Simulation summary

RPBE predicts that clean TiN(100) with adsorbed H2O2 (coverage 0.86 per nm², reacted: split into 2 × OH (on Ti), 1 O-O bond opened) (remark: the same calculation in r2SCAN+rVV10 missed its lab check; other products may be lower) has a reactive adsorption energy from the gas (negative if exothermic) of -4.92 eV.